Cs2 Hg1 Si1 Te4 (P2/c) was studied in HSE06, where its calculated lowest direct bandgap equals 1.77 eV.